First-principles data

| Compound | System | Theory | Remark | Result |
|---|---|---|---|---|
| MoCl4 adsorbed on the H-precovered (7.3 nm⁻²), Si-terminated (112) surface of tetragonal MoSi2 | 1.24 nm² surface supercell | rev-vdW-DF2 | this method missed its lab check on clean surfaces | ΔE_ads (negative for stable adsorption) -2.12 eV |
| SiH3CH3 on the Si-terminated (10-12) surface of NbSi2 precovered with 9.1 Cl/nm² | 1.53 nm² surface supercell | r2SCAN+rVV10//rev-vdW-DF2 | the same calculation in rev-vdW-DF2 missed its lab check on clean surfaces; the surface itself rearranges; an adsorbed state may be short-lived; the layer has a lower arrangement that the search missed; the search may have missed a lower arrangement of the layer; may include a further rebuilding of the surface | ΔE_ads (negative for stable adsorption) -0.32 eV |
| AlH(CH3)2 on Al/Rh-terminated RhAl(110) with 15.8 preadsorbed Rh atoms per nm² | 1.01 nm² surface supercell | RPBE//rev-vdW-DF2 | the same calculation in rev-vdW-DF2 missed its lab check on clean surfaces; a bond is so stretched that an adsorbate may be little more than its pieces; a pose with a barely broken bond is lower; an adsorbed state may be short-lived; it may split as it lands | ΔE_ads (negative for stable adsorption) -2.22 eV; change in adsorption energy relative to the clean surface (positive = weaker binding) -0.53 eV |
| adsorbed Ir(CH2CHCH2)(CO)3 on Ir(211) with preadsorbed O at 7.7 atoms/nm² | 1.82 nm² surface supercell | rev-vdW-DF2 | this method missed its lab check on clean surfaces; an adsorbed state may be short-lived; it may split as it lands | ΔE_ads (negative for stable adsorption) -2.26 eV; change in adsorption energy relative to the clean surface (positive = weaker binding) 1.72 eV |
| W(CO)6 on hydroxyl-covered β-Ga2O3(010), terminal OH density 5.8 nm⁻², bridging OH density 5.8 nm⁻² | molecularly adsorbed at 0.73 per nm² | HSE06-D3//r2SCAN+rVV10 | not checked against measurements | binding energy to the surface (negative if bound) -0.76 eV |
| hexafluoroacetylacetone (enol) adsorbed on fluorinated monoclinic ZrO2(-111), with 18.0 F per nm² | molecularly adsorbed at 0.75 per nm² | HSE06-D3//r2SCAN+rVV10 | not checked against measurements; the surface is metastable, as it has a lower form; a bond of the surface opens | binding energy to the surface (negative if bound) -1.23 eV |
| adsorbed CH3OH on Rh(111) with preadsorbed O at 11.9 atoms/nm² | 1.01 nm² surface supercell | rev-vdW-DF2 | this method missed its lab check on clean surfaces | ΔE_ads (negative for stable adsorption) -0.79 eV; change in adsorption energy relative to the clean surface (positive = weaker binding) -0.13 eV |
| HI adsorbed on Mo(110) precovered with 2.3 acac per nm² | 1.75 nm² cell, acac: acetylacetonate | r2SCAN+rVV10//rev-vdW-DF2 | the same calculation in rev-vdW-DF2 missed its lab check on clean surfaces; the layer has a lower arrangement that the search missed | ΔE_ads (negative for stable adsorption) -0.52 eV |
| CoCp(CO)2 adsorbed on bare monoclinic HfO2(001) | molecularly adsorbed at 0.95 per nm² | r2SCAN+rVV10 | not checked against measurements; the surface is metastable, as it has a lower form; a bond of the surface opens | binding energy to the surface (negative if bound) -2.58 eV |
| SiMe3Cl adsorbed on AlN(10-10), with one NH2 on each top Al and one H on each top N | coverage 1.08 per nm², intact | r2SCAN+rVV10 in VASP | not checked against measurements | binding energy to the surface (negative if bound) -0.44 eV |
| NO adsorbed on fluorinated bixbyite Y2O3(111) with 3.1 bridging F per nm² | molecularly adsorbed at 0.52 per nm² | RPBE-D3//r2SCAN+rVV10 | not checked against measurements | binding energy to the surface (negative if bound) -0.33 eV |
| H2 adsorbed on Al-terminated γ-TiAl(110) precovered with 8.8 H per nm² | 1.37 nm² cell | RPBE//rev-vdW-DF2 | the same calculation in rev-vdW-DF2 missed its lab check on clean surfaces | ΔE_ads (negative for stable adsorption) -0.15 eV; change in adsorption energy relative to the clean surface (positive = weaker binding) -0.15 eV |
| Ni(111) with adsorbed N2O and no other surface species or termination layer | molecularly adsorbed at 1.20 per nm² | r2SCAN+rVV10 | this method missed its lab check; at best metastable, as a reacted form is lower in r2SCAN+rVV10 | binding energy to the surface (negative if bound) -0.91 eV |
| H2 adsorbed on the (10-15) surface of ruthenium precovered with 1.2 p-cymene per nm² | 1.69 nm² cell, cymene: p-cymene | rev-vdW-DF2 | this method missed its lab check on clean surfaces; an adsorbed state may be short-lived; it may split as it lands | ΔE_ads (negative for stable adsorption) -0.77 eV |
| CH4 on hexagonal La2O3(0001) after fluorination, bearing 15.0 F per square nanometre | molecularly adsorbed at 0.83 per nm² | HSE06-D3//r2SCAN+rVV10 | not checked against measurements; one of several forms of this termination; the surface is metastable, as it has a lower form | binding energy to the surface (negative if bound) -0.22 eV |
| ZnEt2 adsorbed on hydroxylated α-Al2O3(1-102), with 4.1 terminal OH and 4.1 bridging OH per nm² | coverage 0.82 per nm², intact | ωB97M-V//r2SCAN+rVV10 | not checked against measurements | binding energy to the surface (negative if bound) -1.51 eV |